Computed values

In3AlP4 [P-43m, #215], -2.4% isotropic strain within the (001) plane; SevenNet-0 (machine-learned potential); E_strain: 8.585 meV/atom; average of the two in-plane principal stresses (tension taken as positive): -2.329 GPa
SnGeO4 [Cmmm, #65], +3% (001) biaxial strain, out-of-plane dimension fixed; SevenNet-l3i5 (machine-learned potential); E_strain: 21.36 meV/atom; average of the two in-plane principal stresses (tension taken as positive): 9.272 GPa
TaVO5 [P21/m, #11], +3% isotropic strain within the (010) plane; PET-OMat-S (machine-learned potential); E_strain: 15.75 meV/atom; average of the two in-plane principal stresses (tension taken as positive): 5.695 GPa
MgCdZn2O4 [Amm2, #38], +1% strain applied along the [100] axis; DFT-PBE; E_strain: 0.432 meV/atom; applied uniaxial stress (σ > 0 for tension): 1.018 GPa